Measurements on Au2MnAl (L2_1, Fm-3m) find a saturation moment per atom of 1.05 μB. Within DFT (r2SCAN), Au2MnAl [P4/mmm] is found to have a magnetic moment of 0.00 μB/atom.

ScFe2Co3 [P4/mmm] was studied in DFT (r2SCAN), where its magnetic moment equals 1.67 μB/atom.

Within DFT (PBE), MgNd2Ge2 [P4/mbm] (remark: 4f moments left out) is found to have a magnetic moment of 0.00 μB/atom.

Within r2SCANh, Ca2SiSe4 [Pnma] is found to have a magnetic moment of 0.00 μB/atom.

Within DFT (r2SCAN), CaGeF6 [P-31c] is found to have a magnetic moment of 0.00 μB/atom.

SnTl4Se2S2 [Cc] was studied in r2SCAN+rVV10, where its magnetic moment equals 0.00 μB/atom.

Within DFT (r2SCAN), PtVB [Cmcm] is found to have a magnetic moment of 0.00 μB/atom.

Within DFT-LDA, CaMnO3 [Pnma] is found to have a magnetic moment of 0.00 μB/atom.

Within r2SCAN+rVV10, Li3LaI6 [Amm2] is found to have a magnetic moment of 0.00 μB/atom.

MnCo2H3 [I41/amd] was studied in DFT (r2SCAN), where its magnetic moment equals 1.01 μB/atom.

Bi2Cd2Ba [Pnma] was studied in DFT (r2SCAN), where its magnetic moment equals 0.00 μB/atom.

Within DFT (r2SCAN), SrTi2O2 [R-3m] is found to have a magnetic moment of 0.00 μB/atom.

Within DFT (PBEsol), Cu3Nb2Ti2 [P6/mmm] is found to have a magnetic moment of 0.00 μB/atom.

AgAs2P2Br [P-1] was studied in DFT (r2SCAN), where its magnetic moment equals 0.00 μB/atom.

MnLiF3 [R3c] was studied in r2SCAN+U, where its magnetic moment equals 0.00 μB/atom.

ZrSc2BaSe6 [R-3] was studied in r2SCAN+rVV10, where its magnetic moment equals 0.00 μB/atom.

SrCa2Bi2 [Cmc21] was studied in r2SCANh, where its magnetic moment equals 0.00 μB/atom.

Within DFT (r2SCAN), K2W3O9 [P4/mmm] is found to have a magnetic moment of 0.00 μB/atom.

Within hybrid DFT (HSE06), sodium bismuth tetrafluoride (NaBiF4) [Pmn21] is found to have a magnetic moment of 0.00 μB/atom.

Within DFT (r2SCAN), RhNi [P-6m2] is found to have a magnetic moment of 0.90 μB/atom.

LiLuSiSe4 [Pmn21] was studied in r2SCAN+rVV10, where its magnetic moment equals 0.00 μB/atom.

Bi2MgTe4 [R-3m] was studied in rev-vdW-DF2, where its magnetic moment equals 0.00 μB/atom.

Ba2CrNpO6 [P4/mbm] was studied in DFT (r2SCAN), where its magnetic moment equals 0.00 μB/atom.

SrFeH8 [I4mm] was studied in DFT (r2SCAN), where its magnetic moment equals 0.00 μB/atom.